First-principles data

polar orthorhombic (Pca21) HfO2, (011) film at 0% biaxial strain, uniform polarization reversal through the tetragonal structure by GGA-PBEsol (remark: not checked against measurements) → activation barrier for ferroelectric switching 82.1 meV per formula unit, spontaneous polarization Ps (half the switched charge along c) 54.4 μC/cm²
tetragonal moly disilicide (MoSi₂) (I4/mmm), Na_Si, element-rich limits at μi = μi(pure element) or where a vacancy formation energy reaches zero, other compounds neglected by RPBE on r²SCAN geometries (remark: not checked against measurements; may not be converged with the cell's size) → dissolution energy of Na from bulk Na (Mo-rich) 2.71 eV, dissolution energy of Na from bulk Na (Si-rich) 3.40 eV
a-Al₂O₃ with a surface OH coverage of 7.2 per nm², reaction [C6H6N]* + MoO2Cl2 → Cl* + [C6H6N]MoO2Cl at a full inhibitor layer of aniline (bound by aniline + OH* → C6H6N* + H2O; 4.5 per nm²), A = 1.11 nm² per cell by optB88-vdW//r²SCAN+rVV10 (remark: not checked against measurements; from a constrained structure, not a true saddle; one patch of a glass that a learned potential made; the constraint may raise the top; the slab has a lower form) → ETS − E(separated reactants) 1.02 eV, activation barrier relative to the adsorbed state 1.41 eV
amorphous Y₂O₃/amorphous SiO₂ heterostructure, Y atom (bonded to 6 O at 2.13 to 2.67 Å; 0.5 Å into the amorphous Y2O3 from the interface) in a stack by HSE (remark: one small model of the interface) → yttrium partial atomic charge (IAO scheme, ground state) 1.33 e
native copper oxide modeled as Cu₂O(100) with 5.6 bridging OH nm⁻², reaction Mo(MeCp)(CO)2(NO) → Mo(MeCp)(CO)(NO)* + CO (Mo(MeCp)(CO)2(NO) = dicarbonyl(methylcyclopentadienyl)(nitrosyl)molybdenum), A = 1.43 nm² per cell by r²SCAN+rVV10 (remark: not checked against measurements) → ΔE_rxn (separated reactants → adsorbed products) -0.27 eV, reaction energy including product desorption, relative to the separated reactants 0.11 eV, energy of desorption of the volatile product 0.38 eV
Ti in place of one Mo atom 4.4 Å below the Mo(110) surface by RPBE on rescaled rev-vdW-DF2 geometries (remark: the same calculation in rev-vdW-DF2 missed its lab check on pure metals) → substitution energy E_sub (Ti on the Mo site, elemental solid reference states) -0.85 eV
H₃PO₄-assisted hydrolysis of the Si–N bond in the SiCN cluster model Si(OH)₃-NHCH₃ in aqueous solution, 3 additional explicit water molecules, 1 M etchant, associative mechanism by PBE0-D3(BJ)/SMD//B3LYP-D4 (remark: this method missed its lab check; the change with temperature is unreliable; ωB97M-V's Si-N barriers are far below those from measured etch rates) → per-bond log10 TST rate (rate in s⁻¹) for 1 M etchant at T = 80 °C 7.2, per-bond log10 TST rate (rate in s⁻¹) for 1 M etchant at T = 160 °C 8.3
dissociative electron capture by gaseous CHFCl to give CHCl + F⁻ by r²SCAN-D4//ωB97X-D3(BJ) (remark: not checked against measurements; a ground state's spin is unsure) → thermochemical threshold at 0 K 1.70 eV
a-SiO₂ surface with OH coverage of 4.1 nm⁻², etch step (*O)3Si(OH) + H2O(g) → (*O)2Si(OH)2 + *OH (H2O breaking the Si-O back bond, with a neighbouring group of the surface as the proton's relay), Si site, reactant r(Si-O) = 1.59, 1.62, 1.64, 1.65 Å, rupture of the 1.65 Å bond, A_cell = 1.45 nm² by transition-state theory on HSE06-D3(BJ)//r²SCAN+rVV10 with a ωB97M-V cluster correction (remark: r2SCAN+rVV10 missed its lab check on barriers; a higher saddle may lie on the way; one patch of a glass that a learned potential made; one site of one small amorphous model; the surface is metastable, as it has a lower form) → log10(r/s⁻¹) for barrier crossing per vacant site from the gas at 1 Torr and 25 °C -14.7, log10(r/s⁻¹) for barrier crossing per vacant site from the gas at 1 Torr and 250 °C -7.9, log10(r/s⁻¹) for barrier crossing per vacant site from the gas at 1 Torr and 600 °C -4.1, log10 of the elementary-step rate constant in s⁻¹ from the adsorbed state at T = 25 °C -14.0, log10 of the elementary-step rate constant in s⁻¹ from the adsorbed state at T = 250 °C -3.0, log10 of the elementary-step rate constant in s⁻¹ from the adsorbed state at T = 600 °C 2.8
amorphous InGaZnO4 (cooled at 3 K/ps), O atom (bonded to 2 In, 1 Ga and 1 Zn; 2.86 Å from the defect) at interstitial H (charge -1; as H on metal; nearest metals In at 1.9 Å, In at 2.0 Å, Ga at 2.7 Å, Ga at 2.8 Å and Zn at 3.0 Å) by r²SCAN (remark: such values missed their lab check; a learned potential made the glass; usually not the lowest form at this charge) → ¹⁷O quadrupolar coupling constant C_Q 1.80 MHz, asymmetry parameter of the nuclear quadrupole interaction 0.61
pair of neutral Ga and Re atoms in vacuum, lowest-energy spin-unrestricted solution found by scalar-relativistic CCSD(T) (remark: less sure, as one determinant describes the pair poorly; unlike r2SCAN's) → N↑ − N↓ at 1.4 Å separation 2
bixbyite In2O3 (Ia-3), Cu on In's site, on the In site with 6 O neighbours at a mean 2.18 Å, net spin 3 μB at charge +1 and 2 μB at charge 0 by HISS (remark: the spin is unsure; such values missed their lab check) → vertical transition energy for radiative electron capture, initial charge state +1 1.51 eV
bare MgO(100), reaction Mg* + SiCl4(g) → [1 Si in Mg's place, with 2 Cl adsorbed]* + MgCl2(g) at a top Mg atom (originally bonded to 5 O), 1.41 nm² cell by HSE06-D3(BJ)//r²SCAN+rVV10 (remark: not checked against measurements) → reaction energy for the conversion step -0.49 eV
S at the fcc Ir Σ9 (221)[11̄0] symmetric tilt GB, 1 solute atom per 0.89 nm² by r²SCAN (remark: not checked against measurements) → free surface segregation energy E_seg (bulk Ir substitutional reference, as-cleaved solute site, exothermic negative) -3.88 eV
cubic carborundum (SiC) (F4̄3m), C-site Al at the (111) ESF, net charge -1 e by r²SCAN → net atomic charge of Al from Bader analysis, site nearest the fault plane 2.06 e, shortest interatomic distance from Al at the site adjacent to the fault plane (closest site) 2.177 Å, aluminum Bader net charge away from the fault (bulk-like site) 2.06 e, Al nearest-neighbour distance far from the fault plane 2.18 Å
elemental silicon (Si), Cᵢ-Hᵢ associate, lowest-energy configuration for each charge state by HSE → lowest of the three principal elastic dipole components, charge -1, Fermi level pinned to the VBM (positive = lattice dilation) -6.0 eV, intermediate principal double-force moment of the defect (elastic dipole, positive = expansive), charge -1, Fermi level at the top of the valence band 2.9 eV, largest principal value of the elastic dipole tensor in charge state -1 with the Fermi level at the VBM (positive for lattice expansion) 13.8 eV
the aqueous cleavage of the Si-Cl bond of SiH(SiH3)2-Cl (a cluster model of silicon after a halogen's etch) by F⁻, 3 further explicit waters, etchant at 1 mol/L, an alternative to the lowest path found, associative path by ωB97M-V/SMD//B3LYP-D4 (remark: this method missed its lab check; rough, as a constrained structure stands in for a saddle) → Gibbs free energy barrier at 25 °C (largest rise from the reactants or any preceding minimum) 33.0 kJ mol⁻¹
the reaction Ta(NH2)F4* → Ta(NH)F4* + H* on N-terminated ε-TaN(10-11) by r²SCAN+rVV10//rev-vdW-DF2 (remark: this method puts whole depositions too far uphill) → reaction energy at infinite separation of the adsorbed species -1.00 eV
adsorbate-free rutile SnO₂(110), etch step Cl2(g) → Cl (on 1 O) + Cl (on 1 Sn) (Cl2 breaking its Cl-Cl bond), simulation cell of 1.29 nm² by r²SCAN+rVV10 (remark: not checked against measurements; sensitive to the slab's thickness) → E_ads of the reactant (negative if bound) -0.88 eV, product energy relative to the separated reactants -1.45 eV
SiN:H (Si-rich, amorphous, H content 13 at.%, model Si₅₂N₅₆H₁₆), reaction Si-H + HF → Si-F + H2 of one molecule with one Si-H bond, at one 1.48 Å bond picked as typical, with the attacked Si bonded to 1 H, 2 N and 1 Si, and the leaving H to 1 Si, before the molecule comes by r²SCAN+rVV10 (remark: the glass is a bond-switching model) → net Bader charge of the silicon atom under attack 1.90 e, AIM charge on the departing hydrogen atom -0.66 e
non-crystalline Ga₂O₃, O atom (bonded to 3 Ga; 3.32 Å from the defect) at interstitial H (charge -1; as a hydroxyl; nearest metals Ga at 2.4 Å, Ga at 2.7 Å, Ga at 3.6 Å, Ga at 3.7 Å and Ga at 3.7 Å) by r²SCAN (remark: such values missed their lab check; a learned potential made the glass; metals trap two of the electrons, and in HSE06 such forms are almost never as stable as charge +1) → ¹⁷O quadrupolar coupling constant C_Q 5.48 MHz, asymmetry parameter of the nuclear quadrupole interaction 0.32
an adlayer of atomic Co on Si-terminated CoSi2(111), 1.12 nm² cell by rev-vdW-DF2 (remark: the surface itself rearranges; at best metastable in rev-vdW-DF2; lies above a mixture of thinner and denser layers in rev-vdW-DF2) → φ (coverage 13.5 nm⁻²) 4.69 eV, adsorbate Bader charge, averaged over the adlayer, at 13.5 adsorbates/nm² -0.33 e, φ (coverage 16.1 nm⁻²) 4.66 eV, adsorbate Bader charge, averaged over the adlayer, at 16.1 adsorbates/nm² -0.26 e, φ (coverage 21.5 nm⁻²) 4.93 eV, adsorbate Bader charge, averaged over the adlayer, at 21.5 adsorbates/nm² -0.15 e
bare Ru(0001), S atom (bonded to 2 O, and to Ru of the surface) of intact adsorbed SO2, coverage 0.99 per nm² by r²SCAN on r²SCAN+rVV10 geometries → S Bader charge (ground state) 1.52 e, Bader charge of S with the core hole (hole charge included) 1.04 e, increase in the adsorbate's Bader electron population with the core hole (an overestimate of the charge transfer) 0.83
clean TiN(100), reaction [C5H7O2]* + Mo(MeCp)(CO)2(NO) → [C5H7O2]Mo(MeCp)(CO)(NO)* + CO (Mo(MeCp)(CO)2(NO) = dicarbonyl(methylcyclopentadienyl)(nitrosyl)molybdenum) at a full inhibitor layer of acetylacetone (enol) (bound by Hacac → C5H7O2* + ½ H2; 3.4 per nm²), less one molecule per cell,, lateral cell area 1.78 nm², under 10 Pa of gas by transition-state theory on optB88-vdW//r²SCAN+rVV10 (remark: not checked against measurements; an unconfirmed saddle; other bonds change too; with estimated vibrations) → common logarithm of the net per-site reaction rate in s⁻¹ at 150 °C, competition from other reactions ignored -19.3, common logarithm of the net per-site reaction rate in s⁻¹ at 250 °C, competition from other reactions ignored -16.3, common logarithm of the net per-site reaction rate in s⁻¹ at 350 °C, competition from other reactions ignored -14.2
nitrogen incorporated in place of oxygen in an amorphous Ga-Zn-O network (Ga-to-Zn ratio of 1 to 5), oxygen position formerly bound to one gallium (1.87 Å) and three zinc atoms (2.02, 2.03, 2.12 Å) by HSE (remark: a learned potential made the glass; not checked against measurements, and a related check on crystals missed; one site in one model) → (+1/-1) transition level above the valence band 1.33 eV
MoO(NH₂)* dissociation to MoO* + NH₂* on β-Mo₂N(001) (Mo/N termination) by optB88-vdW//rev-vdW-DF2 (remark: the same calculation in rev-vdW-DF2 missed its lab check) → forward barrier Ea,fwd, referenced to the adsorbed reactant 1.29 eV
gaseous Al(EtCp)I2, at 10 Pa with 100 Pa N₂ as the bath gas by unimolecular rate theory on PBE0-D3(BJ) (remark: the same calculation in ωB97M-V missed its lab check on main-group rates; faster routes may be missing) → upper bound on the total one-step unimolecular decomposition rate constant, as log10(k/s⁻¹), at 100 °C -12.8, upper bound on the total one-step unimolecular decomposition rate constant, as log10(k/s⁻¹), at 200 °C -7.3, upper bound on the total one-step unimolecular decomposition rate constant, as log10(k/s⁻¹), at 300 °C -3.7, upper bound on the total one-step unimolecular decomposition rate constant, as log10(k/s⁻¹), at 400 °C -1.2, temperature for an upper-limit total one-step unimolecular decomposition rate of 0.01 s⁻¹ 365 °C
pair of neutral Mg and Pd atoms in vacuum, lowest electronic state found, relative to the separated-atom limit by scalar-relativistic r²SCAN (remark: not checked against measurements) → V(r = 1.1 Å) 58.35 eV, V(r = 1.2 Å) 36.22 eV, V(r = 1.3 Å) 22.27 eV, V(r = 1.4 Å) 13.46 eV, V(r = 1.5 Å) 7.842 eV, V(r = 1.6 Å) 4.221 eV
pristine NiSi(010) in the Pnma setting with b as the smallest lattice parameter, F atom (in C4F6, which has no bond to the surface; bonded to C; F-C 1.30 Å; one of 2 alike) of reacted octafluorocyclobutane (split into C4F6 (with no bond to the surface) and 2 × F (on Si)), at a coverage of 0.89/nm² by RPBE ΔSCF on r²SCAN+rVV10 geometries (remark: its lab check passed, but had no case like this; the thin slab distorts; the surface is metastable, as it has a lower form; other products may be lower; a charge-transfer final state, so the main line may lie higher) → Fermi-referenced F 1s XPS binding energy calibrated to a single measured peak 688.26 eV
Sr-substituted rutile TiO₂ with interstitial hydrogen (8-f.u. supercell, 1 Sr_Ti, 2 H_i), most stable configuration found, fully relaxed cell, monoclinic Cm, parent rutile axes with a ≤ b, monodomain, constant strain, T = 0 K by r²SCAN+rVV10 with PBEsol's Born charges and ε∞ (remark: this method missed its lab check; the rutile cell is partly reconstructed; functionals disagree on how polar it is; undoped rutile TiO2 comes out much too soft) → isotropic average of the static dielectric tensor 41.5, total (electronic + ionic) dielectric constant along a 42.8, static κ along the b axis 46.1, static permittivity εc 35.5
pair of neutral Br and Lu atoms in vacuum, lowest electronic state found, relative to the separated-atom limit by scalar-relativistic CCSD(T) (remark: not checked against measurements; less sure, as one determinant describes the pair poorly) → V(r = 1.1 Å) 129.5 eV, V(r = 1.2 Å) 85.39 eV
dissociation of adsorbed SiH₂(CH₃)₂ into adsorbed SiH(CH₃)₂ and H on Cu(111) by optB88-vdW//rev-vdW-DF2 (remark: the same calculation in rev-vdW-DF2 missed its lab check) → forward barrier Ea,fwd, referenced to the adsorbed reactant 0.11 eV, ETS relative to the gas-phase reactant -0.31 eV